DFT results

DFT-LDA predicts that RbBaZrNbO₆ (space group F-43m, #216) has a net moment of 0.0 μB/atom.